amorphous InGaZnO4, O atom (bonded to 3 In; 3.30 Å from the defect) at an O vacancy (charge 0; the missing O was bonded to 3 In and 1 Zn; nearest metals Zn at 1.6 Å, In at 1.6 Å, In at 2.3 Å, In at 2.5 Å and Ga at 3.6 Å) | HSE06 on r2SCAN geometries (remark: such values missed their lab check; a learned potential made the glass) | ¹⁷O C_Q 5.16 MHz